orthorhombic Fr2NpO3 (Cmc2_1) | r2SCAN+rVV10 shifted to the HSE06 gap | calculated optical absorption onset relative to Eg 0.01 eV | energy at which direct absorption first reaches 10 per micrometre 2.70 eV | α_dir(589 nm) 0.00 per μm | maximum theoretical PV efficiency for a 0.5-micrometer-thick absorber (direct absorption only) 11.1 %
tetragonal HgFeBr4 (P-42c) | r2SCAN+U+rVV10 shifted to the HSE06 gap | calculated optical absorption onset relative to Eg 0.61 eV | energy at which direct absorption first reaches 10 per micrometre 3.33 eV | α_dir(589 nm) 0.00 per μm | maximum theoretical PV efficiency for a 0.5-micrometer-thick absorber (direct absorption only) 6.4 %
monoclinic AuRuF6 (C2/m) | r2SCAN+rVV10 shifted to the HSE06 gap | calculated optical absorption onset relative to Eg 0.05 eV | energy at which direct absorption first reaches 10 per micrometre 1.36 eV | α_dir(589 nm) 4.0 per μm | maximum theoretical PV efficiency for a 0.5-micrometer-thick absorber (direct absorption only) 31.1 %
orthorhombic ScNbPd2Sn2 (Pmn2_1) | r2SCAN shifted to the HSE06 gap | calculated optical absorption onset relative to Eg 0.61 eV | energy at which direct absorption first reaches 10 per micrometre 1.39 eV | α_dir(589 nm) 64 per μm | maximum theoretical PV efficiency for a 0.5-micrometer-thick absorber (direct absorption only) 12.1 %
T′-Pr2CuO4 (I4/mmm) | r2SCAN shifted to the HSE06 gap (remark: 4f levels left out) | calculated optical absorption onset relative to Eg 0.76 eV | energy at which direct absorption first reaches 10 per micrometre 3.09 eV | α_dir(589 nm) 0.00 per μm | maximum theoretical PV efficiency for a 0.5-micrometer-thick absorber (direct absorption only) 3.4 %
monoclinic Tl3LaY2Te6 (C2/m) | r2SCAN+rVV10 shifted to the HSE06 gap | calculated optical absorption onset relative to Eg 1.31 eV | energy at which direct absorption first reaches 10 per micrometre 2.95 eV | α_dir(589 nm) 0.020 per μm | maximum theoretical PV efficiency for a 0.5-micrometer-thick absorber (direct absorption only) 5.5 %
orthorhombic Sr3Ni2O5 (Immm) | r2SCAN+U shifted to the HSE06 gap | calculated optical absorption onset relative to Eg 0.40 eV | energy at which direct absorption first reaches 10 per micrometre 3.50 eV | α_dir(589 nm) 0.00 per μm | maximum theoretical PV efficiency for a 0.5-micrometer-thick absorber (direct absorption only) 7.4 %
Ag2GeO3 (P212121) | r2SCAN shifted to the HSE06 gap | calculated optical absorption onset relative to Eg 0.03 eV | energy at which direct absorption first reaches 10 per micrometre 3.46 eV | α_dir(589 nm) 3.4 per μm | maximum theoretical PV efficiency for a 0.5-micrometer-thick absorber (direct absorption only) 30.7 %